First-principles data

1. low-cristobalite SiO2(101) (single-silanol coverage: 4.9 nm⁻²), band of the bend of OH bonded to Si (mixed with the Si-O stretch of OH bonded to Si; motion of the slab's own bonds; one mode per cell) at the reacting site before the step O-H* + Hf(MeCp)2Me(OMe) → O-Hf(MeCp)2(OMe)* + CH4, 1.6 nm² cell: r²SCAN+rVV10 (remark: not checked against measurements) per-cell infrared absorption intensity for light polarized normal to the surface 2.2 km/mol